First-principles data

* monoclinic Hf2GeTiO8 in Pm: PBEsol calculated energy band gap 3.3 eV
* stishovite (SiO2): r²SCAN (remark: doubtful: it includes the strain energy of another functional's geometry) formation energy -2.8 eV per atom; vs measured: formation enthalpy -874.4 kJ/mol (stishovite, 298 K)